When La replacing Sr (9-fold site) in orthorhombic Sr5Ag2In (No. 69) (1 in 20) is calculated with PBEsol, the ΔE_sub is 0.40 eV.
We ran PET-OMat-S (machine-learned potential) on Sc replacing Ti in tetragonal TiRuPtAl (No. 99) (1 in 8) and found that its ΔE_sub is -0.19 eV.
When Te replacing Zn (6-fold site) in ordered inverse spinel Zn2TiO4 (1 in 8) is calculated with MACE-MPA-0 (machine-learned potential), the ΔE_sub is 4.15 eV.
When In substituting for Zn in Sr2ZnNSb (P21/m) (1 in 8) is calculated with PBEsol, the ΔE_sub is 1.21 eV.
We ran optPBE-vdW on Al substituting for Ni (13-fold site) in Fe3Co4Pt3Ni2 (Pm) (1 in 6) (remark: doubtful: it includes the strain energy of another functional's geometry) and found that its ΔE_sub is -1.44 eV.
When Sn replacing Ga in tetragonal Mg4Au3Ga (No. 123) (1 in 4) is calculated with PBEsol (remark: doubtful), the ΔE_sub is 0.10 eV.
When Mo replacing Ta (site 1 of 2) in 6R-TaS2 (No. 160) (1 in 8) is calculated with HSE06+D3(BJ), the ΔE_sub is 1.72 eV.
We ran rev-vdW-DF2 on As replacing Se in trigonal ordered PtS1.6Se0.4 (No. 164) (1 in 6) (remark: doubtful: it includes the strain energy of another functional's geometry) and found that its ΔE_sub is 0.51 eV.
When Cr replacing Ag in monoclinic AgNCO (No. 11) (1 in 8) is calculated with r2SCAN (remark: doubtful: it includes the strain energy of another functional's geometry), the ΔE_sub is -0.17 eV.
We ran vdW-DF2 on Mg substituting for In in rock-salt InN (Fm-3m) (1 in 16) and found that its ΔE_sub is -1.79 eV.
When Ag replacing Pd (site 1 of 3) in tetragonal ordered LaPd2As1.5P0.5 (No. 115) (1 in 16) is calculated with r²SCAN+SOC, the ΔE_sub is 0.93 eV.
When Tl replacing In in monoclinic Ba3Pd7In2 (No. 12) (1 in 6) is calculated with HSE06 (remark: doubtful: it includes the strain energy of another functional's geometry), the ΔE_sub is 0.65 eV.